With r²SCAN, we obtain for a neutral missing sulfur atom (next to 2 Sn and 1 Ti) in monoclinic TiSnTaS6 [Cm, #8] (supercell of 27 atoms) a mean density of states in a window of roughly ±0.4 eV centred on EF of 0.273 states/eV per atom.
With GGA-PBEsol, we obtain for monoclinic InGa3As3P [Cm, #8] a volume of 23.4 Å3/atom.